1. AuCuGa2O4 (space group P-6m2): r²SCAN+D4 hole effective mass (harmonic mean over directions) 0.458 m_0
2. strontium lanthanum lutetium fluoride (Sr2LaLuF10) (space group #5): AM05 (remark: doubtful) hole effective mass (harmonic mean over directions) 3.422 m_0